Computed values

r²SCAN gives a vacancy of N next to a vacancy of Si in beta-Si3N4 [P63/m] (charge -1, on the N site with 3 Si at 1.73 Å and the N site with 3 Si at 1.73 to 1.74 Å) (remark: such values missed their lab check) an initial-state N 1s binding-energy shift from the perfect crystal (one atom 3.3 Å from the defect's centre, the lower in value of 2 sorts there) of -0.52 eV, an initial-state N 1s binding-energy shift from the perfect crystal (one atom 3.3 Å from the defect's centre, the higher in value of 2 sorts there) of 0.97 eV, an initial-state N 1s binding-energy shift from the perfect crystal (one atom 3.4 Å from the defect's centre) of -0.61 eV, an initial-state N 1s binding-energy shift from the perfect crystal (one atom 3.6 Å from the defect's centre) of -0.56 eV, an initial-state N 1s binding-energy shift from the perfect crystal (one atom 3.9 Å from the defect's centre) of -0.25 eV and an initial-state N 1s binding-energy shift from the perfect crystal (one atom 4.0 Å from the defect's centre, the lower in value of 2 sorts there) of -0.70 eV.